r2SCAN predicts that a random substitutional alloy of W1.25Nb3.75Si3 (I4/mcm) has a volume of 15.5 Å³ per atom.
r2SCAN predicts that a random alloy of AgCuCdSiS4 (Pmn21) has a volume of 20.6 Å³ per atom.
r²SCAN+rVV10 predicts that Pb2Bi2Se2S3 (P-3m1) has a volume of 27.2 Å³ per atom.
r²SCAN+rVV10 gives LaCuSb2 (P4/nmm) a volume of 24.7 Å³ per atom.